First-principles data

r²SCAN+rVV10 predicts that FrFeSe2 (#15) has a largest sphere-integrated spin magnetic moment of 3.37 μB.
r²SCAN predicts that Sc4Pt3Zn (#166) has a plasma frequency of 4.67 eV, an rms band velocity at the Fermi level of 5.00 ×10⁵ m/s, a resistivity–mean free path product (ρλ) of 12.2 ×10⁻¹⁶ Ω m², a lowest plasma frequency ω_p of 4.28 eV, a maximum plasma frequency of 4.85 eV and a resistivity–mean free path product along the best axis of 11.3 ×10⁻¹⁶ Ω m².